{"formula": "lithium ozonide (LiO3)", "sg": "No. 44", "case": "(100) slab, 5.4 Å thick", "xc": "LDA", "remark": "doubtful: it includes the strain energy of another functional's geometry", "surface energy σ [J/m^2]": 0.28}